{"formula": "amorphous Si₀.₇₇Ca₀.₂₃O₁.₃₃₂N₀.₂₉₂", "xc": "r2SCAN+rVV10", "remark": "a learned potential made the glass", "harmonic specific heat at 500 K [J/g·K]": 0.933, "harmonic specific heat at 600 K [J/g·K]": 0.990}
{"formula": "amorphous Sb₄₂Te₅₈", "xc": "r2SCAN+rVV10", "remark": "a learned potential made the glass", "harmonic specific heat at 500 K [J/g·K]": 0.198, "harmonic specific heat at 600 K [J/g·K]": 0.198}
{"formula": "amorphous In₁₁Te₈₉", "xc": "r2SCAN+rVV10", "remark": "a learned potential made the glass", "harmonic specific heat at 100 K [J/g·K]": 0.169, "harmonic specific heat at 150 K [J/g·K]": 0.184, "harmonic specific heat at 200 K [J/g·K]": 0.189, "harmonic specific heat at 250 K [J/g·K]": 0.192, "harmonic specific heat at 300 K [J/g·K]": 0.194, "harmonic specific heat at 400 K [J/g·K]": 0.196}
{"formula": "amorphous Al65Si35 oxynitride with 20% N", "xc": "r2SCAN+rVV10", "remark": "a learned potential made the glass", "harmonic specific heat at 100 K [J/g·K]": 0.217, "harmonic specific heat at 150 K [J/g·K]": 0.384, "harmonic specific heat at 200 K [J/g·K]": 0.533, "harmonic specific heat at 250 K [J/g·K]": 0.658, "harmonic specific heat at 300 K [J/g·K]": 0.759, "harmonic specific heat at 400 K [J/g·K]": 0.904}
{"formula": "amorphous Sb5Se95", "xc": "r2SCAN+rVV10", "remark": "a learned potential made the glass", "harmonic specific heat at 500 K [J/g·K]": 0.303, "harmonic specific heat at 600 K [J/g·K]": 0.304}
{"formula": "amorphous (Ta₂O₅)₀.₅₂(Al₂O₃)₀.₄₈", "xc": "r2SCAN+rVV10", "remark": "a learned potential made the glass", "harmonic specific heat at 100 K [J/g·K]": 0.142, "harmonic specific heat at 150 K [J/g·K]": 0.220, "harmonic specific heat at 200 K [J/g·K]": 0.286, "harmonic specific heat at 250 K [J/g·K]": 0.337, "harmonic specific heat at 300 K [J/g·K]": 0.377, "harmonic specific heat at 400 K [J/g·K]": 0.431}
{"formula": "amorphous B₁₀C₇₅H₁₅ (at.%, ρ = 2.943 g/cm³)", "xc": "r2SCAN+rVV10", "remark": "a learned potential made the glass; the glass is under strong stress", "harmonic specific heat at 100 K [J/g·K]": 0.0657, "harmonic specific heat at 150 K [J/g·K]": 0.184, "harmonic specific heat at 200 K [J/g·K]": 0.344, "harmonic specific heat at 250 K [J/g·K]": 0.525, "harmonic specific heat at 300 K [J/g·K]": 0.712, "harmonic specific heat at 400 K [J/g·K]": 1.06}
{"formula": "amorphous (Al₂O₃)₀.₅₄₈(SiO₂)₀.₄₁₃(B₂O₃)₀.₀₄", "xc": "r2SCAN+rVV10", "remark": "a learned potential made the glass", "harmonic specific heat at 100 K [J/g·K]": 0.238, "harmonic specific heat at 150 K [J/g·K]": 0.406, "harmonic specific heat at 200 K [J/g·K]": 0.553, "harmonic specific heat at 250 K [J/g·K]": 0.675, "harmonic specific heat at 300 K [J/g·K]": 0.775, "harmonic specific heat at 400 K [J/g·K]": 0.919}
{"formula": "amorphous Hf₀.₇₆Al₀.₂₄O₀.₇₅₂N₀.₇₅₂", "xc": "r2SCAN+rVV10", "remark": "a learned potential made the glass", "harmonic specific heat at 500 K [J/g·K]": 0.334, "harmonic specific heat at 600 K [J/g·K]": 0.346}
{"formula": "amorphous (ZrO₂)₀.₉₃(Y₂O₃)₀.₀₇", "xc": "r2SCAN+rVV10", "remark": "a learned potential made the glass", "harmonic specific heat at 500 K [J/g·K]": 0.539, "harmonic specific heat at 600 K [J/g·K]": 0.557}
{"formula": "amorphous Ni₅₆Y₃₆Si₈", "xc": "DFT-r2SCAN", "remark": "a learned potential made the glass", "harmonic specific heat at 100 K [J/g·K]": 0.249, "harmonic specific heat at 150 K [J/g·K]": 0.304, "harmonic specific heat at 200 K [J/g·K]": 0.330, "harmonic specific heat at 250 K [J/g·K]": 0.344, "harmonic specific heat at 300 K [J/g·K]": 0.352, "harmonic specific heat at 400 K [J/g·K]": 0.360}
{"formula": "amorphous Si₅₆N₁₅H₂₉ (at.%, ρ = 2.368 g/cm³)", "xc": "r2SCAN+rVV10", "remark": "a learned potential made the glass", "harmonic specific heat at 100 K [J/g·K]": 0.278, "harmonic specific heat at 150 K [J/g·K]": 0.446, "harmonic specific heat at 200 K [J/g·K]": 0.591, "harmonic specific heat at 250 K [J/g·K]": 0.712, "harmonic specific heat at 300 K [J/g·K]": 0.809, "harmonic specific heat at 400 K [J/g·K]": 0.948}
{"formula": "amorphous (Ta₂O₅)₀.₇₉(La₂O₃)₀.₁₄(Al₂O₃)₀.₀₇", "xc": "r2SCAN+rVV10", "remark": "a learned potential made the glass", "harmonic specific heat at 100 K [J/g·K]": 0.135, "harmonic specific heat at 150 K [J/g·K]": 0.195, "harmonic specific heat at 200 K [J/g·K]": 0.241, "harmonic specific heat at 250 K [J/g·K]": 0.276, "harmonic specific heat at 300 K [J/g·K]": 0.303, "harmonic specific heat at 400 K [J/g·K]": 0.339}
{"formula": "amorphous Al71Mg29 oxide", "xc": "r2SCAN+rVV10", "remark": "a learned potential made the glass", "harmonic specific heat at 500 K [J/g·K]": 1.03, "harmonic specific heat at 600 K [J/g·K]": 1.09}
{"formula": "amorphous (Ta₂O₅)₀.₅₈(La₂O₃)₀.₄₂", "xc": "r2SCAN+rVV10", "remark": "a learned potential made the glass", "harmonic specific heat at 500 K [J/g·K]": 0.351, "harmonic specific heat at 600 K [J/g·K]": 0.362}
{"formula": "amorphous Si₀.₈₄Zr₀.₁₆O₀.₆₆₉N₀.₈₈₇", "xc": "r2SCAN+rVV10", "remark": "a learned potential made the glass", "harmonic specific heat at 500 K [J/g·K]": 0.823, "harmonic specific heat at 600 K [J/g·K]": 0.877}
{"formula": "amorphous Ge70Zr30 oxide", "xc": "r2SCAN+rVV10", "remark": "a learned potential made the glass", "harmonic specific heat at 100 K [J/g·K]": 0.202, "harmonic specific heat at 150 K [J/g·K]": 0.302, "harmonic specific heat at 200 K [J/g·K]": 0.380, "harmonic specific heat at 250 K [J/g·K]": 0.440, "harmonic specific heat at 300 K [J/g·K]": 0.487, "harmonic specific heat at 400 K [J/g·K]": 0.550}
{"formula": "amorphous (Ta₂O₅)₀.₆₄(Al₂O₃)₀.₁₆₂(BaO)₀.₁₉₈", "xc": "r2SCAN+rVV10", "remark": "a learned potential made the glass", "harmonic specific heat at 500 K [J/g·K]": 0.376, "harmonic specific heat at 600 K [J/g·K]": 0.391}
{"formula": "amorphous Co₇₁Ti₁₅B₁₄", "xc": "DFT-r2SCAN", "remark": "a learned potential made the glass", "harmonic specific heat at 500 K [J/g·K]": 0.470, "harmonic specific heat at 600 K [J/g·K]": 0.477}
{"formula": "amorphous Nb50La27Al23 oxide", "xc": "r2SCAN+rVV10", "remark": "a learned potential made the glass", "harmonic specific heat at 100 K [J/g·K]": 0.192, "harmonic specific heat at 150 K [J/g·K]": 0.286, "harmonic specific heat at 200 K [J/g·K]": 0.359, "harmonic specific heat at 250 K [J/g·K]": 0.414, "harmonic specific heat at 300 K [J/g·K]": 0.455, "harmonic specific heat at 400 K [J/g·K]": 0.510}
{"formula": "amorphous (Al₂O₃)₀.₃₅₁(SiO₂)₀.₆₄₉", "xc": "r2SCAN+rVV10", "remark": "a learned potential made the glass", "harmonic specific heat at 100 K [J/g·K]": 0.251, "harmonic specific heat at 150 K [J/g·K]": 0.413, "harmonic specific heat at 200 K [J/g·K]": 0.552, "harmonic specific heat at 250 K [J/g·K]": 0.667, "harmonic specific heat at 300 K [J/g·K]": 0.762, "harmonic specific heat at 400 K [J/g·K]": 0.901}
{"formula": "amorphous Ge₅Se₆₃S₃₂", "xc": "r2SCAN+rVV10", "remark": "a learned potential made the glass", "harmonic specific heat at 100 K [J/g·K]": 0.254, "harmonic specific heat at 150 K [J/g·K]": 0.306, "harmonic specific heat at 200 K [J/g·K]": 0.336, "harmonic specific heat at 250 K [J/g·K]": 0.353, "harmonic specific heat at 300 K [J/g·K]": 0.363, "harmonic specific heat at 400 K [J/g·K]": 0.375}
{"formula": "amorphous Si₉₃O₇ (ρ = 2.329 g/cm³)", "xc": "r2SCAN+rVV10", "remark": "a learned potential made the glass", "harmonic specific heat at 100 K [J/g·K]": 0.297, "harmonic specific heat at 150 K [J/g·K]": 0.461, "harmonic specific heat at 200 K [J/g·K]": 0.583, "harmonic specific heat at 250 K [J/g·K]": 0.667, "harmonic specific heat at 300 K [J/g·K]": 0.725, "harmonic specific heat at 400 K [J/g·K]": 0.795}
{"formula": "amorphous Hf₀.₉Lu₀.₁O₀.₇₈N₀.₇₈", "xc": "r2SCAN+rVV10", "remark": "a learned potential made the glass", "harmonic specific heat at 100 K [J/g·K]": 0.108, "harmonic specific heat at 150 K [J/g·K]": 0.155, "harmonic specific heat at 200 K [J/g·K]": 0.192, "harmonic specific heat at 250 K [J/g·K]": 0.221, "harmonic specific heat at 300 K [J/g·K]": 0.241, "harmonic specific heat at 400 K [J/g·K]": 0.268}